DFT results

formula	symmetry	case	theory	remark	result
RbZn4P2As	P4/mmm	-	GGA-PBEsol	doubtful: the gap is so narrow that the bands may be inverted	directional harmonic mean hole mass ⟨1/m_h*⟩⁻¹ 0.250 mₑ
SiGe4	R3m	-	AM05	doubtful: it includes the strain energy of another functional's geometry	formation energy 0.02 eV/atom
AlB2-type ScB2	P6/mmm	-1.5% uniaxial strain along [0001]	SevenNet-0 (machine-learned potential)	-	energy difference ΔE with respect to the unstrained lattice 1.228 meV per atom; uniaxial stress (tension positive) -2.652 GPa
Zn4S3Se	I4/mmm	-	GGA-PBEsol	without LO-TO splitting	top zone-centre optical mode 267 cm⁻¹